First-principles data

[r2SCAN, static, by perturbation theory] F3GaMg (R3m, No. 160): static Kurtz–Perry effective NLO coefficient dKP = 0.88 pm/V, maximum static SHG coefficient for parallel polarizations = 1.67 pm/V
[r2SCAN, static, by perturbation theory] H6PbRuSr (F-43m, No. 216): static Kurtz–Perry effective NLO coefficient dKP = 35.40 pm/V, maximum static SHG coefficient for parallel polarizations = 48.36 pm/V
[r2SCAN, static, by perturbation theory] sodium germanate (Cmc2_1, No. 36): static Kurtz–Perry effective NLO coefficient dKP = 0.17 pm/V, maximum static SHG coefficient for parallel polarizations = 0.28 pm/V
[r2SCAN, static, by perturbation theory] BiF7Tl2 (Cm, No. 8): static Kurtz–Perry effective NLO coefficient dKP = 0.81 pm/V, maximum static SHG coefficient for parallel polarizations = 1.33 pm/V